{"formula": "atomic H adsorbed on Mo(110) precovered with 1.7 PhMe per nm²", "case": "1.75 nm² surface supercell", "xc": "rev-vdW-DF2", "remark": "the search may have missed a lower arrangement of the layer", "shortest adsorbate-to-substrate H–Mo bond distance [Å]": 1.94}